Computed values

Within r2SCAN on r2SCAN+rVV10 geometries, one NO molecule in amorphous SiO2 (at one cell's bottleneck, in a ring of 8 Si and 8 O atoms, centred 2.04 Å from the nearest atom of the undisturbed glass, closest contact N to O 2.47 Å) (remark: not checked against measurements; a learned potential made the glass; the search can miss sites where the gas takes an electron or reacts) is found to have a bottleneck energy of the easiest permeation path through the glass, relative to the permeant in vacuum of 0.84 eV and a diffusion barrier (highest point on the lowest-barrier path through the glass, relative to the lowest-energy site) of 1.00 eV.